[r²SCAN] KMgNiO6I [P312], biaxial ε∥ = +2.4%, (0001) plane: cell parameter a = 5.308 Å, c = 6.428 Å, crystal density = 3.652 g cm⁻³, mean NN distance = 2.043 Å, smallest first-neighbour distance of oxygen = 1.905 Å, maximum distance from O to its first-shell neighbors = 2.113 Å
[PBE+D3(BJ)] CdI2-type HfSe2, biaxial ε∥ = -3%, (0001) plane: cell parameter a = 3.604 Å, c = 6.135 Å, crystal density = 8.094 g cm⁻³, mean NN distance = 2.649 Å, smallest first-neighbour distance of hafnium = 2.649 Å, maximum distance from Hf to its first-shell neighbors = 2.649 Å; vs measured: unstrained HfSe2 (P-3m1): a = 3.75, c = 6.16 Å (X-ray diffraction), density = 7.46 g/cm³